Computed values

Q: What does ωB97M-V//ωB97X-D3(BJ) give for the gas-phase dissociative electron attachment e⁻ + TeH(OEt) → TeH⁻ + OEt (remark: not checked against measurements; a structure keeps a stray imaginary mode)?
A: The thermochemical threshold energy at 0 K is -0.05 eV.

Q: What does B2GP-PLYP-D3(BJ)//ωB97X-D3(BJ) give for the gas-phase dissociative electron attachment e⁻ + SiHClI → SiClI⁻ + H (remark: not checked against measurements)?
A: The thermochemical threshold energy at 0 K is 0.55 eV.

Q: What does CCSD(T)//ωB97X-D3(BJ) give for the gas-phase ion-pair dissociation e⁻ + SiHClI → SiClI⁺ + H⁻ + e⁻ (remark: not checked against measurements)?
A: The thermochemical threshold energy at 0 K is 10.41 eV.

Task: estimate the ωB97M-V//ωB97X-D3(BJ) result for the gas-phase dissociative ionization e⁻ + CuH(acac) → Cu(acac)⁺ + H + 2 e⁻ (acac: acetylacetonato) (remark: not checked against measurements).
Answer: thermochemical threshold energy at 0 K 9.60 eV

Task: estimate the B2GP-PLYP-D3(BJ)//ωB97X-D3(BJ) result for the gas-phase dissociative electron attachment e⁻ + SiH3(OMe) → SiH2(OMe)⁻ + H (remark: not checked against measurements).
Answer: thermochemical threshold energy at 0 K 2.67 eV

Q: What does r2SCAN-D4//ωB97X-D3(BJ) give for the gas-phase dissociative ionization e⁻ + SiMeBr2 → SiBr2⁺ + CH3 + 2 e⁻ (remark: not checked against measurements)?
A: The thermochemical threshold energy at 0 K is 11.12 eV.

Task: estimate the ωB97M-V//ωB97X-D3(BJ) result for the gas-phase dissociative electron attachment e⁻ + HfCl(OMe)3 → HfCl(OMe)2 + OCH3⁻ (remark: not checked against measurements).
Answer: thermochemical threshold energy at 0 K 3.68 eV

Q: What does ωB97M-V//ωB97X-D3(BJ) give for the gas-phase dissociative electron attachment e⁻ + Mn(MeCp)(CO)2 → Mn(MeCp)(CO)⁻ + CO (remark: not checked against measurements; a ground state's spin is unsure; spin-contaminated)?
A: The thermochemical threshold energy at 0 K is 0.49 eV.